At the r²SCAN+rVV10 level, CmPoCl (space group Pnma) shows a volume of 28 Å³/atom.
According to r2SCAN, HfTi₃Bi₃ (space group R3̄) has a mean Bader basin volume (Hf) of 17.4 Å³, a mean Bader basin volume (Ti) of 15.5 Å³ and a mean Bader basin volume (Bi) of 35.1 Å³.
According to r2SCAN, Ba₃SrAg₄ (space group Pmm2) has a formation energy of -0.3 eV/atom.
According to r²SCAN+U, Mn₃Cr₃O₈ (space group C2/m) has an electron mass (along c) of 1.4 m_e, an electron mass (along b) of 1.8 m_e and an electron mass (normal to the bc plane) of 9.3 m_e.
At the r2SCAN level, ScHfFeRh (space group P4mm) shows a largest spin moment within a sphere of 0.93 μB.
According to r²SCAN+U, Rb₃UI₂Cl₆ (space group C2/m) has a hole mass (along b) of 2.4 m_e and a hole mass (along c) of 7.5 m_e.
According to r²SCAN+rVV10, Rb₂Nd₂PaS₆ (space group C2/m) has an electron density of states mass of 1.0 m_e, an effective density of conduction states at 300 K of 2.6e+19 per cm³, a distance to the next conduction band of its spin of 0.06 eV, a distance to the conduction bottom of the other spin of 0.08 eV, a hole mass of 28 m_e and a hole density of states mass of 8.6 m_e.
According to r2SCAN, RhF4 (space group Fdd2) has an electron mass (along b) of 4.8 m_e, an electron mass (along a) of 5.4 m_e and an electron mass (along c) of 8.2 m_e.